Simulation summary

Within r2SCAN+rVV10, the KCl5(211) surface (space group No. 2) is found to have a surface formation energy of 0.2 J m⁻².

Within r²SCAN, the RaAlSi5O2N7(001) surface (space group No. 1) is found to have a surface formation energy of 1.8 J m⁻².

Within r²SCAN, the Ca2Au17(10-11) surface (space group No. 166) (remark: perhaps lowered by a distortion) is found to have a surface formation energy of 0.8 J m⁻².

The (10-10) surface of TbMg2 (space group P63/mmc) was studied in r²SCAN, where its surface formation energy equals 0.9 J m⁻².